DFT results

Calculations on an O atom (bonded to 2 In, 1 Ga and 1 Zn; 2.61 Å from the defect) at an O vacancy holding two H (charge 0; as two H on metals; the missing O was bonded to 2 Ga and 1 Zn; nearest metals Ga at 1.9 Å, Zn at 2.1 Å, Ga at 2.5 Å, Ga at 3.1 Å and Zn at 3.4 Å) in amorphous InGaZnO4 with DFT (r2SCAN) (remark: not checked against measurements; a learned potential made the glass; with the core hole its sign may differ) yield an initial-state O 1s binding-energy shift (relative to its element's mean in the defect-free film) of -0.11 eV and an initial-state O 1s binding-energy shift (relative to the same atom without the defect) of -0.15 eV.